- CH<sub>2</sub>CH<sub>2</sub>OH* → CHCH<sub>2</sub>OH* + H* on Co(0001): r2SCAN+rVV10//rev-vdW-DF2 (remark: the same calculation in rev-vdW-DF2 missed its lab check) forward activation barrier from the adsorbed reactant 0.59 eV
- H/Si(111), coverage 11.7 H nm⁻², adsorbed on the clean 2×2 adatom/rest-atom reconstruction, removal of one surface atom as SiH2(g), lateral cell area of 1.53 nm²: RPBE//r2SCAN+rVV10 (remark: not checked against measurements; a rebuilt layer, which a real surface needn't reach; an upper bound) removal energy at the easiest site found, with any ligands taken from the surface 2.43 eV
- aqueous conversion of [Sb(C4H4O6)(OH)(H2O)] (seesaw, singlet, ligand bound by 1 alcohol O and 1 carboxyl O, protonated at alcohol O and carboxyl O) to [Sb(C4H4O6)(OH)] (trigonal pyramidal, singlet, ligand bound by 1 alcohol O and 1 carboxyl O, protonated at alcohol O and carboxyl O), balanced by liquid water; ligand, in any protonation state: L-tartrate: ωB97M-V/SMD//B3LYP-D4 with no outer waters (remark: not checked against measurements) ΔG° at 25 °C -1.6 kJ mol⁻¹
- amorphous Ta<sub>2</sub>O<sub>5</sub> with 4.7 OH/nm², inhibitor layer of bis(dimethylamino)dimethylsilane (bound by SiMe2(NMe2)2 + H* → SiC4H12N* + C2H7N), lateral cell area: 1.27 nm²: optB88-vdW//r2SCAN+rVV10 (remark: r2SCAN+rVV10 missed its lab check on layers' densities and losses; one patch of a glass that a learned potential made; the slab has a lower form) reaction energy per additional molecule on increasing the coverage from 0 to 0.8 nm⁻² -1.72 eV, reaction energy per additional molecule on increasing the coverage from 0.8 to 1.6 nm⁻² -1.63 eV, reaction energy per additional molecule on increasing the coverage from 1.6 to 2.4 nm⁻² -1.16 eV, reaction energy per additional molecule on increasing the coverage from 2.4 to 3.1 nm⁻² -0.93 eV, reaction energy per additional molecule on increasing the coverage from 3.1 to 3.9 nm⁻² 0.54 eV
- SiO<sub>2</sub> film on Si<sub>3</sub>N<sub>4</sub>, Si atom (bonded to 3 O at 1.62 to 1.67 Å and 1 Si at 2.35 Å; 1.4 Å from the defect's centre; 3.1 Å into the amorphous SiO2 from the interface) at an O vacancy (charge 0; 4.0 Å into the amorphous SiO2 from the interface) in a stack: r2SCAN ΔSCF on HSE06 geometries (remark: atoms' shifts narrowly missed their lab check; one small model of the interface; the frozen core made Si's shifts 12% too large in test molecules; includes this model's interface dipole) ΔE<sub>B</sub>(Si 2p) referenced to the average line position inside the a-Si<sub>3</sub>N<sub>4</sub> layer without the defect 0.78 eV
- clean (100) surface of TiN, full inhibitor layer of pentanenitrile (bound by BuCN → C5H8N* + ½ H2), 1.78 nm² supercell, coverage of 2.8 molecules/nm²: r2SCAN+rVV10 ⟨d(C–Ti)⟩ for bonds to the surface 2.38 Å, ⟨d(N–Ti)⟩ for bonds to the surface 2.20 Å, mean Bader (QTAIM) charge of a molecule's largest adsorbed fragment -0.65 e, change in the cell's dipole moment from the uninhibited surface (positive if its positive end points outward) -0.74 e Å
- R3m-structured InGaZnO<sub>4</sub> with 7.7×10²⁰ F atoms per cubic centimeter in place of 1.56% of its O atoms, crystal with Ga and Zn in separate layers, periodic array of neutral dopants, site beside 1 Ga and 3 Zn, at the undoped r2SCAN lattice, site symmetry 3m, no spin-orbit coupling: LAK on r2SCAN geometries (remark: the same calculation in HSE06 missed its lab check; another form is close in energy, and other methods may prefer it) m<sub>opt</sub>,∥c (undoped host, RBA, matched electron concentration) 0.400 m_e, m*<sub>opt</sub> ⊥ c (undoped host, rigid bands, same n) 0.391 m_e
- clean (0001) surface of ruthenium, reaction HfCl4 → HfCl3* + Cl* at a full inhibitor layer of 3-hexyne (bound by hexyne → C6H9* + ½ H2; 3.2 per nm²), lateral cell area: 1.57 nm²: rev-vdW-DF2//r2SCAN+rVV10 (remark: not checked against measurements; an unconfirmed saddle) apparent barrier (transition state vs. separated reactants) 0.83 eV, barrier height measured from the adsorbed state 1.22 eV, change in transition-state energy on inhibition, inhibited minus uninhibited, most favourable site on each surface 3.15 eV
- zinc blende aluminum arsenide, W interstitial (W<sub>i</sub>): HSE06 (remark: a lower state may be missing; this method missed its lab check on levels) full width at half maximum of the emission band at room temperature for hole capture at charge 0 0.25 eV
- monoclinic (P21/c) ZrO<sub>2</sub> with Al on 3.12% and Sc on 3.12% of cation sites and compensating vacancies on 1.56% of O sites, σ = 0, single SQS configuration, Zr<sub>30</sub>AlScO<sub>63</sub>: HSE06 (remark: not checked against measurements) average ion-clamped dielectric constant ε<sub>∞</sub> 4.45
- reaction Co(Me-amd)2* → Co(CH3NC(CH2)NCH3)(Me-amd)* + H* on Si-terminated CoSi2(111), Me-amd: N,N'-dimethylacetamidinate: harmonic transition-state theory on rev-vdW-DF2 (remark: this method missed its lab check on barriers) log10(k<sub>f</sub>/s⁻¹) at 200 °C 6.9, log10(k<sub>f</sub>/s⁻¹) at 300 °C 7.9, log10(k<sub>f</sub>/s⁻¹) at 400 °C 8.5, log10(k<sub>rev</sub>/s⁻¹) at 300 °C, per site at unit coverages 5.9, log10 of the reaction probability per gas-surface collision at 300 °C 0.0
- clean (110) surface of tungsten, bis(tert-butylimido)bis(dimethylamido)molybdenum adsorbed on a full inhibitor layer of aniline (bound by aniline → C6H6N* + ½ H2; 2.0 per nm²), supercell area 1.48 nm², p<sub>gas</sub> = 10 Pa: transition-state theory on r2SCAN+rVV10 (remark: not checked against measurements; with estimated vibrations) base-10 logarithm of the equilibrium fractional coverage of the intact adsorbate at 250 °C, without reactions -5.6
- gas-phase reaction CH3CHCO → CH3CH + CO: RPBE//PBE0-D3(BJ) (remark: not checked against measurements) molar reaction enthalpy at 298 K 311.2 kJ mol⁻¹
- Ca-doped polar orthorhombic Hf<sub>0.5</sub>Zr<sub>0.5</sub>O<sub>2</sub> (Pca2₁) with Ca on 6.25% of cation sites and charge-compensating vacancies on 3.12% of O sites, (001) epitaxial film, +2% biaxial strain, alloy modeled by one Hf<sub>15</sub>Zr<sub>15</sub>Ca<sub>2</sub>O<sub>62</sub> SQS: LDA (remark: not checked against measurements) ε<sub>r</sub>^S (static, mean) 24.4, κ along the surface normal of the film (static, fixed strain) 25.6, average ion-clamped dielectric constant ε<sub>∞</sub> 5.17, static relative permittivity ε<sub>r</sub> along the long axis a at constant strain 21.4, ε<sub>22</sub>(0), electronic plus ionic, at fixed strain 26.3, static k value along the polar c axis at fixed strain 25.6
- Sb adatom defect on a suspended 1T-ZrSe<sub>2</sub> monolayer: HSE06 (remark: such values missed their lab check) double donor level (1+/2+) above E<sub>v</sub> 0.23 eV, double donor level (1+/2+) below E<sub>c</sub> 0.98 eV, vacuum-aligned ε(+2/+1) -5.95 eV, donor level (0/1+) above E<sub>v</sub> 0.94 eV, donor level (0/1+) below E<sub>c</sub> 0.27 eV, vacuum-aligned ε(+1/0) -5.24 eV
- amorphous SiO<sub>2</sub> with 4.1 OH/nm², reaction O-H* + Mo(MeCp)(CO)2(NO) → O-Mo(CO)2(NO)* + MeCpH (Mo(MeCp)(CO)2(NO) = dicarbonyl(methylcyclopentadienyl)(nitrosyl)molybdenum), lateral cell area: 1.45 nm²: optB88-vdW//r2SCAN+rVV10 (remark: not checked against measurements; one patch of a glass that a learned potential made; the slab has a lower form) energy of the adsorbed products relative to the separated reactants -0.67 eV, ΔE<sub>r</sub> for non-interacting reactants going to non-interacting products 0.36 eV, product desorption energy 1.02 eV